Computed values

r2SCAN run on tetragonal MnInSn (space group I4mm) (remark: without LO-TO splitting) finished: top optical phonon = 165 cm⁻¹
PBEsol run on monoclinic GaSi3C3N (space group Pm) (remark: without LO-TO splitting) finished: top optical phonon = 838 cm⁻¹
PET-OMat-S (machine-learned potential) run on TaNb3Cr8 (space group P-4m2) finished: transverse speed of sound in a polycrystal = 2.713 km/s, elastic Debye temperature = 378.0 K
HSE06 run on TaZrCrRu (space group P4mm) finished: calculated band gap = 0.00 eV